DFT results

Crystal	Space group	Case	Method	Remark	Result	experiment
NiPdGe	P-62m	-	r²SCAN	-	mass density 9.84 g/cc; E_hull (compound itself excluded from the hull) 42 meV atom⁻¹; E_coh 4.61 eV atom⁻¹; electronic density of states at the Fermi level N(EF) 0.26 per eV per atom	NiPdGe (PbFCl type, P4/nmm): density = 9.74 g/cm³ (X-ray density, X-ray diffraction)
MnNiAs	Pnma, orthorhombic	-	r²SCAN	-	modulus of rigidity (G) 40 GPa; Young's modulus E 108 GPa	-
GaSb3O6	Cc	(010) surface	r²SCAN	-	surface energy 0.16 J m-2	-
CaCu(SeO3)2	C2/c	temperature: 300	Boltzmann equation in PET-OMat, on a structure that the potential relaxed and DFT didn't	without scattering by spins	isotropic average of the lattice thermal conductivity κl at 300 K from MLP-based BTE calculations 2.06 W/m-K; MLIP-BTE lattice thermal conductivity κL in the best-conducting direction at 300 K 2.78 W/m-K; lattice thermal conductivity along the least conductive direction at 300 K (BTE, machine-learned potential) 1.20 W/m-K; ratio of maximum to minimum directional lattice thermal conductivity at 300 K from the Boltzmann transport equation with a machine learning interatomic potential 2.31; orientation-averaged phonon thermal conductivity at 300 K excluding phonon-isotope scattering (BTE with MLIP force constants) 2.07 W/m-K; lattice thermal conductivity along the a axis at 300 K from the Boltzmann transport equation with a machine learning interatomic potential 1.35 W/m-K	-
Pr2Rh2Cu	Cmce	(010) surface	PBEsol	-	surface energy 1.38 J m-2	-
CuHg2InS4	Pmn2_1, orthorhombic	-	HSE06	-	calculated minimum vertical gap between the valence and conduction bands 0.72 eV	-
perovskite TmVO3(201)	-	-	r²SCAN	may be polar	surface energy 1.70 J m-2	-
NaInSe2	R-3m, rhombohedral	-	G0W0@r2SCAN, with spin-orbit coupling where it matters, averaged at 300 K, over all directions	-	G₀W₀ mean hole effective mass mh* 0.878 m0	-
Li4MnGeO6	C2, monoclinic	temperature: 300	HSE06	without scattering by spins	κL along the highest-κL direction (BTE, HSE06, 300 K) 7.73 W/m-K; mean phonon thermal conductivity κph at 300 K for isotopically pure material (Boltzmann transport, HSE06) 6.61 W/m-K; a-axis lattice thermal conductivity at 300 K (BTE, HSE06) 7.71 W/m-K; κL along b at 300 K (BTE, HSE06) 7.16 W/m-K; κL along c at 300 K (HSE06, phonon BTE) 4.95 W/m-K	-
TbTiO3F	C2/m, monoclinic	-	r²SCAN	-	K0 93 GPa	-
Sr2CaTeO6	P2_1/c, monoclinic	temperature: 300, mass of: Sr, mass: 40.1	Boltzmann equation in r2SCAN, with Sr's mass set to 40.1	-	average lattice thermal conductivity at 300 K (BTE, r2SCAN) with the atomic mass of one element changed 3.45 W/m-K; largest principal value of the r2SCAN BTE lattice thermal conductivity tensor at 300 K with the mass of one element artificially altered 3.73 W/m-K; smallest principal component of the lattice thermal conductivity tensor at 300 K from the Boltzmann transport equation with r²SCAN and a modified mass for one element 3.26 W/m-K; lattice thermal conductivity anisotropy κ_max/κ_min at 300 K with one element's mass changed (BTE, r2SCAN) 1.14; direction-averaged κL at 300 K without isotope scattering (r2SCAN phonon BTE, modified atomic mass for one element) 3.46 W/m-K; average frequency-normalised phonon broadening at 300 K from Boltzmann transport in r2SCAN with a modified mass for one element 2.45 %	-
NaRuO2	C2/m, monoclinic	-	r²SCAN	the magnetic order is undecided	net spin moment 0.25 Bohr magnetons per atom	-